Formula	Space group	Case	Theory	Volume [Å³/atom]
monoclinic HfTa₃Si₄	Pm, No. 6	-	PBEsol	15.5
orthorhombic Ag₅CuSn₂	Pmm2, No. 25	+3% (001) biaxial strain	PBEsol	18.0
trigonal CoTi	P3̄m1, No. 164	-	MACE-MPA-0 (machine-learned potential)	13.7
In2GaSb3	Imm2	-	r2SCAN	32.7
monoclinic K₂BiCPO₇	P2₁/m, No. 11	+3% [100] uniaxial strain	PET-MAD-S 1.6 (machine-learned potential)	17.4
trigonal PdNi₂	P3̄m1, No. 164	+1% [0001] uniaxial strain	MEAM (force field)	12.5
trigonal Nb₄V₂C₃N₃	P3m1, No. 156	+1% (112̄0) biaxial strain	PBEsol	10.2
monoclinic Bi₃SbSeTe₅	Pm, No. 6	-1.6% [100] uniaxial strain	PBE+D3(BJ)	32.1